Computed values

SevenNet-l3i5 (machine-learned potential) run on MoWCoNi (space group P4/mmm), 2 + 2 superlattice finished: ΔEf = 0.0 eV/atom
TPSS run on lanthanum lutetium oxide (LaLuO3) (space group P2/c), 2 + 2 superlattice finished: electron effective mass m* = 1.76 m₀
r2SCAN run on NiPt2Zn (space group P4/mmm) finished: crystal density = 15.73 g/cm³, mean nearest-neighbour (NN) spacing = 2.639 angstrom, a = 3.921 angstrom, cell parameter along the c axis = 3.532 angstrom, average distance between Pt and its 12 nearest neighbours = 2.683 angstrom
PET-MAD-S 1.6 (machine-learned potential) run on GeSi3 (space group I-42d) finished: mean atomic volume = 21 Å3/atom